Simulation summary

| crystal | system | functional | remark | result |
|---|---|---|---|---|
| single Au adatom on free-standing monolayer h-BN with one B monovacancy under 2% biaxial tensile strain | - | HSE06+rVV10 on r2SCAN+rVV10 geometries | the same calculation in r2SCAN+rVV10 missed its lab check | E$_{bind}$ at the most favourable binding site, free-atom reference, positive when bound 3.92 eV; transition-state energy for penetration relative to the free atom -3.18 eV; energy at the global minimum site vs. adatom on the pristine sheet -3.56 eV; ΔE$_{TS}$ for passing through the sheet (ref. adatom on pristine sheet) -2.82 eV |
| Cl atom loss on electron ionization of gaseous TiH$_{2}$Cl leaving a rearranged TiH$_{2}$⁺ cation and 2 free electrons | - | r2SCAN-D4//ωB97X-D3(BJ) | not checked against measurements | thermochemical onset at 0 K 11.70 eV |
| adsorbed [Co(acac)2] on the (0001) surface of cobalt | acac: acetylacetonate | detailed balance with unit sticking on optB88-vdW//rev-vdW-DF2 | the same calculation in rev-vdW-DF2 missed its lab check on binding energies | log10 of the rate constant for desorption in s⁻¹ at 200 °C -6.0; log10 of the rate constant for desorption in s⁻¹ at 300 °C -1.3; log10 of the rate constant for desorption in s⁻¹ at 400 °C 2.0 |
| clean Cu(111) surface | O atom (in OH; bonded to H, and to 3 Cu of the surface) of reacted HO2 (split into OH (on Cu) and O (on Cu)), adsorbed at a surface density of 1.14 × 10¹⁴ per cm² | PBEsol ΔSCF on r2SCAN+rVV10 geometries | not checked against measurements; other products may be lower | E$_{B}$(O 1s) + Φ(adsorbate-free surface) − E$_{B}$(O 1s of O bonded to 2 H in gas-phase H$_{2}$O) -3.70 eV |